At the r²SCAN + T-matrix and Boltzmann transport level, a Cr substitutional on B (Cr_B) in zincblende BP (space group F4̄3m) (defect conc. 1E20/cm³, zero charge, 3 unpaired e⁻) (remark: this method missed its lab check; leaves out scattering by the defect's spin or reorientation; rough, as its electronic state depends on the k-points) shows a lattice thermal conductivity κL at 300 K in the mass-only approximation for defect scattering of 215 W/mK and a lattice thermal conductivity κL at 300 K including only the force-constant perturbation of the defect of 99.1 W/mK. According to HSE06 (partly with r²SCAN force constants) + T-matrix and Boltzmann transport, a C substitutional on B (C_B) in cubic BN (charge-neutral paramagnetic centers with 1 unpaired electron, N_def = 1×10^20 cm^-3) (remark: the same calculation in r2SCAN missed its lab check; leaves out scattering by the defect's spin or reorientation) has a lattice thermal conductivity κL at 300 K in the mass-only approximation for defect scattering of 902 W/mK and a lattice thermal conductivity κL at 300 K including only the force-constant perturbation of the defect of 651 W/mK. According to r²SCAN + T-matrix and Boltzmann transport, a Mo substitutional on Al (Mo_Al) in AlN (direction-averaged, q = +3, n_def = 1e20 cm⁻³, carrier-phonon scattering not included) (remark: this method missed its lab check on dopants that give free carriers; the defect's scattering is probably a little low) has a lattice thermal conductivity κL at 300 K for a boundary mean free path of 20 nm of 24.4 W/mK, a lattice thermal conductivity κL at 300 K for a boundary mean free path of 100 nm of 44.3 W/mK and a lattice thermal conductivity κL at 300 K for a boundary mean free path of 1000 nm of 70.4 W/mK. At the r²SCAN + T-matrix and Boltzmann transport level, an Ir substitutional on C (Ir_C) in 3C-SiC (space group F4̄3m) (+1 charge state, 1 × 10²⁰ defects per cm³, excluding phonon scattering by free carriers) (remark: this method missed its lab check on dopants that give free carriers; the defect's scattering is probably a little low) shows a lattice thermal conductivity κL at 300 K for a boundary mean free path of 20 nm of 29.3 W/mK, a lattice thermal conductivity κL at 300 K for a boundary mean free path of 100 nm of 64.2 W/mK and a lattice thermal conductivity κL at 300 K for a boundary mean free path of 1000 nm of 102 W/mK. At the HSE06 (partly with r²SCAN force constants) + T-matrix and Boltzmann transport level, a Cr substitutional on Ga (Cr_Ga) in GaAs (charge state -1, 4 unpaired electrons, free-carrier scattering neglected) (remark: the same calculation in r2SCAN missed its lab check on dopants that give free carriers; the defect's scattering is probably a little low; leaves out scattering by the defect's spin or reorientation; rough, as its electronic state depends on the k-points) shows a lattice contribution to the thermal conductivity at 300 K with 1 × 10¹⁷ defects per cm³ of 45.8 W/mK, a 300 K lattice thermal conductivity at a defect density of 1E18 cm-3 of 43.4 W/mK, a lattice thermal conductivity at 300 K for a defect concentration of 1 × 10¹⁹ cm⁻³ of 33.8 W/mK, a phonon thermal conductivity at 300 K and a defect density of 1 × 10²⁰ cm⁻³ of 18.3 W/mK and a phonon thermal conductivity at 300 K and a defect density of 1 × 10²¹ cm⁻³ of 6.39 W/mK. At the HSE06 (partly with r²SCAN force constants) + T-matrix and Boltzmann transport level, Y on B's site in cubic BAs (space group F-43m) (neutral, Y relaxed off the site, like an interstitial beside a vacancy, 1e20 defects/cm³) (remark: the same calculation in r2SCAN missed its lab check; from a small supercell, whose images affect the defect strongly) shows a lattice thermal conductivity κL at 300 K in the mass-only approximation for defect scattering of 199 W/mK and a lattice thermal conductivity κL at 300 K including only the force-constant perturbation of the defect of 110 W/mK. According to PBEsol (partly with r²SCAN force constants) + T-matrix and Boltzmann transport, a N substitutional on O (N_O) in MgO (-1 charge state, 1 × 10²⁰ defects per cm³, excluding phonon scattering by free carriers) (remark: the same calculation in r2SCAN missed its lab check on dopants that give free carriers; the defect's scattering is probably a little low) has a lattice thermal conductivity κL at 300 K including only the force-constant perturbation of the defect of 51.1 W/mK. According to r²SCAN + T-matrix and Boltzmann transport, a Br substitutional on O (Br_O) in sapphire (Al₂O₃) (direction-averaged, q = +1, n_def = 1e20 cm⁻³, carrier-phonon scattering not included) (remark: this method missed its lab check on dopants that give free carriers) has a lattice thermal conductivity κL at 300 K in the mass-only approximation for defect scattering of 32.4 W/mK. According to r²SCAN + T-matrix and Boltzmann transport, W on Si's site in diamond cubic Si (space group Fd-3m) (neutral, 2 unpaired electrons) (remark: this method missed its lab check; leaves out scattering by the defect's spin or reorientation; rough, as it's largely extrapolated to long waves) has a phonon thermal conductivity at 300 K and a defect density of 1 × 10²¹ cm⁻³ of 16.1 W/mK. At the PBEsol (partly with r²SCAN force constants) + T-matrix and Boltzmann transport level, a P substitutional on Al (P_Al) in AlAs (+2 charge state, 1 × 10²⁰ defects per cm³, excluding phonon scattering by free carriers) (remark: the same calculation in r2SCAN missed its lab check on dopants that give free carriers; the defect's scattering is probably a little low) shows a lattice thermal conductivity κL at 300 K including only the force-constant perturbation of the defect of 46.3 W/mK. According to PBEsol (partly with r²SCAN force constants) + T-matrix and Boltzmann transport, a Sc substitutional on Hf (Sc_Hf) in monoclinic HfO₂ (space group P2₁/c) (q = -1, without scattering by free carriers, defect density 1e20 cm^-3, a < b < c setting) (remark: the same calculation in r2SCAN missed its lab check on dopants that give free carriers; the defect's scattering is probably a little low; the host's anharmonic force constants fit less well than usual) has a lattice thermal conductivity κ_lat in the [100] direction at 300 K of 12.2 W/mK, a κph (∥ b, T = 300 K) of 14.0 W/mK and a lattice thermal conductivity κL along c* at 300 K of 10.5 W/mK. At the PBEsol (partly with r²SCAN force constants) + T-matrix and Boltzmann transport level, a substitutional Cl impurity (Cl_C) in cubic diamond (C) (q = +2, S = 1/2, n_def = 1 × 10²⁰ cm⁻³, no scattering by free electrons or holes) (remark: the same calculation in r2SCAN missed its lab check on dopants that give free carriers; leaves out scattering by the defect's spin or reorientation; from a small supercell, whose images affect the defect strongly; the force constants are rough) shows a lattice thermal conductivity κL at 300 K in the mass-only approximation for defect scattering of 893 W/mK and a lattice thermal conductivity κL at 300 K including only the force-constant perturbation of the defect of 526 W/mK.